Calculated properties

| Crystal | Symmetry | System | Method | Remark | Result |
|---|---|---|---|---|---|
| LaAs2P | Pm | negative charge carriers (e⁻) | HSE06 + SOC | - | Seebeck coefficient S at T = 600 K and doping concentration 1e+18 cm⁻³ -1 uV/K; Seebeck coefficient S at T = 600 K and doping concentration 1e+19 cm⁻³ -51 uV/K; Seebeck coefficient S at T = 600 K and doping concentration 1e+20 cm⁻³ -80 uV/K |
| RbB3O5 | P2_12_12_1 | - | r2SCAN | signs depend on the cell's orientation | bare electronic contribution to r52 -0.06 pm/V; bare electronic contribution to r63 -0.06 pm/V; bare electronic contribution to r41 -0.06 pm/V |
| SnGe2O6 | C2/c | - | r2SCAN | - | static εr 7.9 |
| CrLaOS2 | Pnma | evaluated at temperature T = 300 K | r2SCAN | - | median MFP of heat-carrying phonons 39 nm; median speed of heat-carrying phonons 2.8 km s⁻¹; median relaxation time τ of the heat carriers 13 ps |
| SnCoZnO4 | Imma | - | r2SCAN+U | - | Zn root mean square displacement (1D RMSD) at 298 K 0.076 Å; Co root mean square displacement (1D RMSD) at 298 K 0.071 Å; Sn root mean square displacement (1D RMSD) at 298 K 0.060 Å; O root mean square displacement (1D RMSD) at 298 K 0.073 Å |
| SnCdCu2Te3S | Cm | - | r2SCAN+rVV10 | - | heat of formation -0.29 eV atom⁻¹ |
| ZrHf2Mg3N6 | C2/m | valence-band holes | HSE06 + SOC | - | Seebeck coefficient S at T = 600 K and doping concentration 1e+18 cm⁻³ 687 uV/K; Seebeck coefficient S at T = 600 K and doping concentration 1e+19 cm⁻³ 490 uV/K; Seebeck coefficient S at T = 600 K and doping concentration 1e+20 cm⁻³ 300 uV/K; Seebeck coefficient S at T = 600 K and doping concentration 1e+21 cm⁻³ 133 uV/K |
| Zn4TeSe2S | I-42m | at 300 K | r2SCAN | - | intragranular κ_lat along the a axis (grain size 100 nm) 5.3 W/m-K; b-axis κph within one 100 nm crystallite 5.3 W/m-K; κL ∥ c (within one 100 nm grain) 4.9 W/m-K |